zinc-blende AlAs (space group F-43m), C on Al's site, charge -1, no free-carrier scattering, 1e20 defects/cm³ | r2SCAN + T-matrix and Boltzmann transport (remark: this method missed its lab check on dopants that give free carriers; the defect's scattering is probably a little low) | mean phonon-defect scattering rate at 0.5 THz (force-constant perturbation only): 0.046 ns⁻¹ | mean phonon-defect scattering rate at 1 THz (force-constant perturbation only): 0.84 ns⁻¹ | mean phonon-defect scattering rate at 1.5 THz (force-constant perturbation only): 5.3 ns⁻¹ | mean phonon-defect scattering rate at 2 THz (force-constant perturbation only): 23 ns⁻¹ | mean phonon-defect scattering rate at 3 THz (force-constant perturbation only): 35 ns⁻¹ | mean phonon-defect scattering rate at 4 THz (force-constant perturbation only): 35 ns⁻¹
acetic acid adsorbed on hydroxylated wurtzite ZnO(0001), with 5.6 bridging OH per nm², coverage 0.92 per nm², intact | r2SCAN+rVV10 (remark: the slab has an unscreened polarization field; at best metastable, as a reacted form is lower in r2SCAN+rVV10; a bond of the surface opens) | surface deformation energy: 1.87 eV | adsorbate contribution to the deformation energy: 2.64 eV | adsorbate-surface interaction energy relative to the deformed fragments: -5.83 eV | adsorption energy contribution from nonlocal vdW correlation: -0.27 eV
gas-phase dissociation IrCp(C2H4)(CO)⁻ → IrCp(C2H4)⁻ + CO | ωB97M-V//ωB97X-D3(BJ) (remark: not checked against measurements; far from the other functionals; the ion is at best metastable; a dipole-bound anion wouldn't show in this basis) | dissociation energy D_0: 1.17 eV
fluorinated α-phase Al2O3(0001) with 15.3 F per square nanometre, reaction Al* + 3 F* + H2(g) → Al vacancy + AlHF2(g) + HF(g) at a top Al atom (originally bonded to 3 O and 3 F), surface area of 1.37 nm² per cell | HSE06-D3(BJ)//r2SCAN+rVV10 (remark: r2SCAN+rVV10 missed its lab check on which materials etch) | energy change of the overall reaction per etched atom: 6.05 eV
m-HfO2(-111) fluorinated to 18.3 F atoms/nm², one impact of a neutral 25 eV Ar atom, incident along the normal, on a line that passes 1.14 Å from F 1.0 Å above the top and 1.30 Å from Hf 0.5 Å below the top, slab at 0 K | RPBE on r2SCAN geometries (remark: not checked against measurements; one trajectory, not a mean; too near zero to tell its sign) | post-impact energy of the relaxed slab and all species leaving it, kinetic energy excluded, with respect to the original slab and the isolated projectile: -0.15 eV
F-terminated Si(100)-(2×1) (one F per dimer atom), etch step (*Si)2(*SiF)SnF + HF(g) → (*Si)(*SiF)SnF2 + *SiH (HF breaking the Sn-Si back bond; Sn in place of the reacting Si atom), simulation cell of 1.18 nm² | r2SCAN+rVV10 (remark: not checked against measurements) | initial-state adsorption energy Ead (negative for binding): -0.67 eV | ΔE_rxn from isolated reactants to product: 0.00 eV
gas-phase reaction ZnF2 + NH3 → ZnF(NH2) + HF | r2SCAN-D4//PBE0-D3(BJ) (remark: not checked against measurements) | reaction enthalpy change, ΔH_rxn (298 K): 39.8 kJ mol⁻¹
Mo(NH2)(CO)2* decomposition to Mo(NH)(CO)2* + H* over Mo/N-terminated β-Mo2N(001) | rev-vdW-DF2 (remark: this method missed its lab check; the surface itself rearranges) | activation energy from the adsorbed reactant: 1.89 eV
the reaction CCHCHCHC* → CHCHCHC* + C* on Al-terminated θ-CuAl2(001) | harmonic transition-state theory on rev-vdW-DF2 (remark: this method missed its lab check on barriers) | log10 of the forward rate coefficient in s⁻¹ at 200 °C: -1.3 | log10 of the forward rate coefficient in s⁻¹ at 300 °C: 1.1 | log10 of the forward rate coefficient in s⁻¹ at 400 °C: 2.9 | lg(k_rev/s⁻¹) at 300 °C, site-normalised, unit coverages: 6.8
two-atom system of uncharged Ge and Zr in free space, lowest electronic state identified | scalar-relativistic r2SCAN | HOMO energy at 0.3 Å: -3.70 eV | HOMO energy at 0.35 Å: -2.60 eV | HOMO energy at 0.4 Å: -3.44 eV | HOMO energy at 0.45 Å: -4.30 eV | HOMO energy at 0.5 Å: -4.73 eV | HOMO energy at 0.6 Å: -3.88 eV
gas-phase reaction MoCp2 + Si(NH2)4 → MoH(NHSi(NH2)3)Cp2, second reactant: a molecular model of an amino group; surface modeled: silicon nitride | transition-state theory with Eckart tunneling on ωB97M-V//ωB97X-D3(BJ) (remark: not checked against measurements; needs a change of spin, so may be far slower) | log10 k_HPL (singlet pathway, T = 100 °C, k in cm³/molecule/s): -25.0 | log10 k_HPL (singlet pathway, T = 200 °C, k in cm³/molecule/s): -23.1 | log10 k_HPL (singlet pathway, T = 300 °C, k in cm³/molecule/s): -21.9 | log10 k_HPL (singlet pathway, T = 400 °C, k in cm³/molecule/s): -20.9
the gas-phase dissociation Hguan → CH3CHNC(N(CH3)2)NHCH(CH3)2 + CH3, parent molecule: N,N'-diisopropyl-N'',N''-dimethylguanidine | r2SCAN-D4//ωB97X-D3(BJ) (remark: not checked against measurements) | D_0: 2.80 eV
silicon dangling bond with two N neighbors and one O neighbor, near the interface between Si(001) and Si4O5N2, 4.1 Å into the amorphous Si4O5N2 from interface 1, total charge 0, reaction: Si• + NH3 → Si-NH2 + H | r²SCAN (remark: one path at one site in one model; the bonds that change differ from those named; only H's modes are counted, with one too many at the saddle; not checked against measurements) | zero-point energy correction to the forward activation energy, with hydrogen: -0.236 eV | zero-point energy correction to the forward activation energy, with deuterium: -0.167 eV | ZPE(transition state) − ZPE(final state) for hydrogen: 0.057 eV | zero-point shift of the backward barrier, ²H: 0.040 eV | ZPE(final state) − ZPE(initial state), H isotope: -0.293 eV | zero-point energy contribution to ΔE of reaction, with deuterium: -0.207 eV
reaction [TaO(OH)3(H2O)2] + C4H6O4 ⇌ [TaO(C4H5O4)(OH)2(H2O)2] + H2O in aqueous solution, ligand, in any protonation state: succinate | DLPNO-CCSD(T)/CBS//B3LYP-D4 plus ωB97M-V/SMD solvation with no outer waters (remark: not checked against measurements, and ωB97M-V/SMD's mean absolute error on binding constants is 8.1 log units) | log10 equilibrium constant (25 °C): 3.0
aqueous conversion of [Co(CH2N5)(OH)(H2O)3] (trigonal bipyramidal, quartet, ligand bound by 1 ring N) to [Co(CH2N5)(OH)(H2O)2] (tetrahedral, quartet, ligand bound by 1 ring N), balanced by liquid water; ligand, in any protonation state: 5-aminotetrazolate | LC-ωPBE-D3(BJ)/SMD//B3LYP-D4 with no outer waters (remark: not checked against measurements) | change in standard Gibbs free energy at 25 °C: -4.1 kJ mol⁻¹
SiO2(101) (α-cristobalite, single SiOH: 4.9 nm⁻²), C atom (in C7H11Ru; bonded to H, 2 C and Ru) of the adsorbed product of the step O-H* + Ru(EtCp)(dmpd) → O-Ru(dmpd)* + EtCpH (dmpd = 2,4-dimethylpentadienyl), coverage 0.61 × 10¹⁴ cm⁻² | r2SCAN ΔSCF on r2SCAN+rVV10 geometries (remark: its lab check passed, but had no case like this; the product may have lower forms) | carbon 1s ionisation energy referred to the adsorbate-free surface's vacuum level after calibration against a single measured line: 290.62 eV